Formula & Symmetry & System & Functional & Remark & Result \\
\hline
amorphous silicon oxycarbide with 9% C and no H (modelled as Si42C10O64) & - & reaction Si-O + CH3OH → Si-OCH3 + H-O of one molecule with one Si-O bond, mean over 3 typical bonds & rev-vdW-DF2 on r2SCAN+rVV10 geometries & barely checked against measurements; the glass is a bond-switching model; probably about 0.2 eV too low, to judge by coupled cluster on molecules; at some sites it includes the molecule's move from another atom, where it may react more easily & activation energy relative to the molecule's lowest-energy state next to the bond 2.28 eV \\
amorphous In-Ga-Zn oxide (In:Ga:Zn = 5:1:6) & - & Zn atom (bonded to 4 O; 3.68 Å from the defect) at an O vacancy (charge +2; the missing O was bonded to 1 In, 1 Ga and 2 Zn; nearest metals Zn at 1.9 Å, Zn at 2.2 Å, Ga at 2.4 Å, In at 2.6 Å and Zn at 3.1 Å) & LAK on r2SCAN geometries & such values missed their lab check; a learned potential made the glass & C_Q (e²qQ/h) of ⁶⁷Zn 29.3 MHz \\
a-In-Ga-O (cation ratio In:Ga = 1:5) & - & Ga atom (bonded to 4 O; 3.30 Å from the defect) at interstitial H (charge +1; as a hydroxyl; nearest metals Ga at 2.3 Å, In at 2.6 Å, Ga at 2.7 Å, In at 2.9 Å and In at 2.9 Å) & HSE06 on r2SCAN geometries & such values missed their lab check; a learned potential made the glass; the sign means little, as η is near 1 & ⁷¹Ga quadrupole coupling C_Q (eQV_zz/h) 18.0 MHz \\
C & Fd-3m & O on C's site, charge +1, 1 unpaired electron & PBEsol (partly with r2SCAN force constants) + T-matrix & not checked against measurements; leaves out scattering by the defect's spin or reorientation; from a small supercell, whose images affect the defect strongly & lowest phonon scattering resonance frequency (sharp or broad) from phase-shift analysis 14 THz \\